We ran AMSET (on r2SCAN's bands) on SiSe2 (I-42d) and found that its mobility of electrons in the photodiode is 62.7 cm²/(V s) and its mobility of holes in the photodiode is 27.2 cm²/(V s).

We ran DFT-r2SCAN on Gd3GaS6 (#36) and found that its volume is 23.5 Å³ per atom.

We ran r2SCAN+rVV10 on the (101) face of BiAsO4 (#88) and found that its ionization potential is 6.55 eV.

When the (10-1) face of TlEr3Te2 (#12) is calculated with r2SCAN+rVV10, the work function is 3.70 eV.

When Cu2CdSiSeS3 (Cm) (temperature: 300, mass of: Cu, mass: 107.9) is calculated with Boltzmann equation in r2SCAN, with Cu's mass set to 107.9, the mean lattice thermal conductivity at 300 K by the Boltzmann equation in r2SCAN, with one element's mass changed is 3.06 W/(m K), the lattice thermal conductivity in its best direction at 300 K by the Boltzmann equation in r2SCAN, with one element's mass changed is 3.48 W/(m K), the lattice thermal conductivity in its worst direction at 300 K by the Boltzmann equation in r2SCAN, with one element's mass changed is 2.53 W/(m K), the ratio of the best direction's lattice thermal conductivity to the worst's at 300 K by the Boltzmann equation in r2SCAN, with one element's mass changed is 1.37, the mean lattice thermal conductivity with one isotope of each element at 300 K by the Boltzmann equation in r2SCAN, with one element's mass changed is 3.09 W/(m K) and the mean width of the phonons, as a share of their frequency, at 300 K by the Boltzmann equation in r2SCAN, with one element's mass changed is 2.90 %.

We ran DFT-r2SCAN on MnCr2Se4 (#12) (remark: without scattering by spins) and found that its lattice thermal conductivity along a at 300 K by the Boltzmann equation in r2SCAN is 2.87 W/(m K), its lattice thermal conductivity along b at 300 K by the Boltzmann equation in r2SCAN is 5.90 W/(m K), its lattice thermal conductivity along c at 300 K by the Boltzmann equation in r2SCAN is 4.23 W/(m K), its mean lattice thermal conductivity with one isotope of each element at 300 K by the Boltzmann equation in r2SCAN is 4.29 W/(m K) and its lattice thermal conductivity in its best direction at 300 K by the Boltzmann equation in r2SCAN is 5.90 W/(m K).

We ran DFT-r2SCAN on Ba2Sr3CaMg2Si4O16 (P3m1) and found that its energy of formation is -3.26 eV per atom.

When the (10-10) face of Sc7P3 (#186) is calculated with r2SCAN+rVV10, the surface energy is 1.54 J/m².

When the (010) face of LaIrIn2 (#63) is calculated with DFT-r2SCAN, the surface energy is 0.90 J/m².

When Ti4Ni3 (#148) is calculated with r2SCAN, from the Fermi surface, the mean plasma frequency is 2.07 eV.

When MgCd4S5 (#82) is calculated with r2SCAN+rVV10, the shear modulus is 17 GPa and the Young's modulus is 46 GPa.

When Hg2CdSe3 (#44) is calculated with r2SCAN+rVV10, the volume is 28.8 Å³ per atom.